Computed values

HSE06@PBE run on tetragonal barium peroxide (No. 139), +2% equibiaxial strain in (110), other strain components zero finished: theoretical smallest direct gap = 3.976 eV
HSEsol run on cubic Sc2Sn2O7 (No. 227) finished: theoretical smallest direct gap = 4.433 eV